Calculated properties

We ran DFT-r2SCAN on BaGe₄O₉ (C2) and found that its G-modulus is 43 GPa and its elastic modulus is 116 GPa.
When CaLu2ZrSeS5 (Cm) is calculated with DFT-r2SCAN, the G-modulus is 30 GPa and the elastic modulus is 74 GPa.